Simulation summary

AuCuS$_2$Se$_2$ (space group P2$_1$/m, no. 11)
functional: r2SCAN
absolute value of the nuclear quadrupole coupling constant of gold: 301 MHz
highest pure quadrupole resonance frequency of gold: 151 MHz

Ce4TiO4Se4 (space group C2/m)
functional: r2SCAN
average atomic basin volume of cerium from Bader analysis: 18.8 Å³
average atomic basin volume of titanium from Bader analysis: 9.2 Å³
average atomic basin volume of oxygen from Bader analysis: 12.4 Å³
average atomic basin volume of selenium from Bader analysis: 35.2 Å³